DFT results

With r²SCAN, we obtain for La6MoO12 [R-3] a percent change of axes for 1 percent of volume (a) of 0.33 and a percent change of axes for 1 percent of volume (c) of 0.35.